DFT results

HSE06 on r2SCAN geometries predicts that an In atom (bonded to 6 O; 3.40 Å from the defect) at interstitial H (charge -1; as H on metal; nearest metals Ga at 1.6 Å, Ga at 2.6 Å, In at 2.7 Å, Zn at 2.9 Å and Ga at 3.0 Å) in InGaZnO₄ in the amorphous state (remark: such values missed their lab check, which had only other elements; a learned potential made the glass; usually not the lowest form at this charge; the sign means little, as η is near 1) has a ¹¹⁵In C_Q of 146 MHz.

PBEsol on HSE06 geometries gives interstitial H (charge -1; 2.3 Å into the amorphous SiO2 from the interface; nearest its centre are H at 0.0 Å, Si at 1.4 Å and O at 2.1 Å) in a stack of m-HfO₂(001)/a-SiO₂ heterostructure (remark: atoms' shifts narrowly missed their lab check; one small model of the interface; includes a wider rearrangement of the stack; atoms move off their sites) a defect-induced Si 2p core-level binding-energy shift without final-state effects, for an individual atom 1.4 Å from the defect centre of -1.06 eV, a defect-induced O 1s core-level binding-energy shift without final-state effects, for an individual atom 2.1 Å from the defect centre of -1.84 eV, a change in O 1s binding energy on introducing the defect (initial-state model, single-atom value, 3rd highest among 3 kinds of site 2.5 Å from the defect centre) of -0.56 eV, a defect-induced O 1s XPS binding energy shift in the initial-state approximation for an atom located 2.5 Å from the center of the defect, ranked 2nd of the 3 types there in descending order of value of -0.41 eV, an initial-state contribution to the defect-induced O 1s binding-energy shift ΔE_B of an individual atom 2.5 Å from the defect center (algebraically largest of 3 distinct shifts at that distance) of -0.32 eV and a defect-induced O 1s core-level binding-energy shift without final-state effects, for an individual atom 2.6 Å from the defect centre of -0.29 eV.